Computed values

[hybrid DFT (HSE06)] argutite (GeO2), yttrium-for-germanium substitution (YGe), spin magnetic moments of 1 and 0 μB in charge states 0 and -1, respectively (remark: such values missed their lab check): effective phonon energy at charge 0, 0/-1 configuration coordinate = 26 meV, Franck–Condon relaxation energy in charge state -1 after a vertical transition from charge state 0 = 1.34 eV, HR factor, q = -1, starting at the q = 0 geometry = 36, effective phonon energy at charge -1, 0/-1 configuration coordinate = 31 meV, emission bandwidth at 0 K for electron capture by a center of charge 0 = 0.58 eV
[LAK on r2SCAN geometries] amorphous In-Ga-Zn oxide (In:Ga:Zn = 3:1:2), O atom (bonded to 1 In and 3 Zn; 3.90 Å from the defect) at interstitial H (charge -1; as a hydroxyl; nearest metals Ga at 2.3 Å, Zn at 2.6 Å, In at 2.7 Å, Ga at 2.8 Å and In at 2.8 Å) (remark: such values missed their lab check; a learned potential made the glass; it may ionize in a larger cell; metals trap two of the electrons, and in HSE06 such forms are almost never as stable as charge +1): ¹⁷O quadrupole coupling C_Q (eQV_zz/h) = 1.63 MHz
[HSE06-D3(BJ)//r2SCAN+rVV10] amorphous-state GaF3, reaction Ga(NH3)2* + 3 F* → Ga vacancy + GaF3(NH3)2(g) at a top Ga atom (originally bonded to 5 F), surface area of 1.39 nm² per cell (remark: not checked against measurements; one site of one small amorphous model): ΔE_des of the etch product = 3.39 eV
[r2SCAN+rVV10 on rescaled rev-vdW-DF2 geometries] H-substituted Mo(110) (one host atom replaced in the top layer), H off-centre in the vacancy, vacancy formation energy included (remark: the same calculation in rev-vdW-DF2 missed its lab check on pure metals; metastable, as the impurity lies lower away from the site): E_subst(H_Mo) relative to ½ H2(g) and Mo(s) = 0.91 eV, segregation energy E_seg with respect to the same type of site at a depth of 4.4 Å (negative if this site is favoured) = -1.80 eV
[transition-state theory on r2SCAN+rVV10] LaF3(0001), ligand transfer F* + SiHCl3 → Cl* + SiHFCl2, which hands Cl to a top La atom (originally bonded to 9 F), surface area of 1.33 nm² per cell (remark: this method missed its lab check on barriers; a higher saddle may lie on the way; other bonds change too): log10 of the pseudo-first-order rate constant in s⁻¹ per free site, from the gas at 1 Torr and 350 °C = 4.4, log10 k_ads→TS (s⁻¹) at 150 °C, adsorbed state as reactant = 10.1, log10 k_ads→TS (s⁻¹) at 250 °C, adsorbed state as reactant = 10.6, log10 k_ads→TS (s⁻¹) at 350 °C, adsorbed state as reactant = 11.0
[hybrid DFT (HSE06)] cubic BN, silicon-for-boron substitution neighboring a silicon-for-boron substitution (SiB–SiB), charge +1, spin 1/2, about C2v symmetry, nucleus: Si with 4 N at 1.70 to 1.73 Å, part of the defect and with the most spin, mean of 2 alike (remark: the isotropic part lacks core polarization): smallest-magnitude principal value of the ²⁹Si hyperfine tensor = -37.6 MHz, ²⁹Si principal hyperfine coupling constant (intermediate in magnitude) = -37.8 MHz, ²⁹Si HF tensor principal value Aii (largest in magnitude) = -109 MHz
[hybrid DFT (HSE06)] 1T-HfS2 (P-3m1), rhodium-for-hafnium substitution (RhHf) (remark: this charge state isn't settled): nearest-neighbour Rh–S distance, charge state +1 = 2.35 Å, displacement of Rh from the lattice site in charge state +1 = 0.46 Å, nearest-neighbour Rh–S distance, charge state -1 = 2.43 Å, displacement of Rh from the lattice site in charge state -1 = 0.00 Å
[RPBE//rev-vdW-DF2] fragmentation of surface-bound Mo(NH2)(PF3)5 into surface-bound Mo(NH2)(PF3)4 and PF3 on the (001) face of beta-Mo2N terminated by molybdenum and nitrogen: transition-state energy relative to the adsorbed reactant = 1.21 eV
[hybrid DFT (HSE06)] InGaZnO4 (P2/m), Si on Ga's site next to a vacancy of In, with its cations ordered, on the In site with 6 O neighbours at a mean 2.19 Å, net spin 1 μB at charge -1 and 0 μB at charge -2: configuration coordinate displacement ΔQ for the -1/-2 transition = 3.07 amu^½ Å, maximum ionic displacement between the -1 and -2 charge states = 0.19 Å
[transition-state theory with Eckart tunneling on r2SCAN-D4//ωB97X-D3(BJ) (ωB97X-V for some structures)] the gas-phase protolysis MoH2(O)Cl2 + H2 → MoH3(O)Cl + HCl (remark: the same calculation in ωB97M-V missed its lab check on rates): log10(k∞/cm³ molecule⁻¹ s⁻¹) at 100 °C = -28.8, log10(k∞/cm³ molecule⁻¹ s⁻¹) at 200 °C = -25.3, log10(k∞/cm³ molecule⁻¹ s⁻¹) at 300 °C = -23.0, log10(k∞/cm³ molecule⁻¹ s⁻¹) at 400 °C = -21.4
[RPBE] VN (Fm-3m), under (001)[110] shear, all other stress components relaxed (remark: in r2SCAN the structure is unstable, or nearly so, even before it's strained): true (Cauchy) shear stress when sheared by 38.5% = 29.0 GPa, true (Cauchy) shear stress when sheared by 42% = 0.93 GPa
[detailed balance with unit sticking on optB88-vdW//rev-vdW-DF2] CHCOH adsorbed on Ir(100) (remark: the same calculation in rev-vdW-DF2 missed its lab check on binding energies): common logarithm of the desorption rate coefficient k_des in s⁻¹ at 200 °C = -26.1, common logarithm of the desorption rate coefficient k_des in s⁻¹ at 300 °C = -18.3, common logarithm of the desorption rate coefficient k_des in s⁻¹ at 400 °C = -12.9